Calculated properties

Cs3RbF4 (Pm-3m); AM05 (remark: doubtful: it includes the strain energy of another functional's geometry); energy of mixing from RbF and CsF in the Fm-3m structure 8.679 meV/atom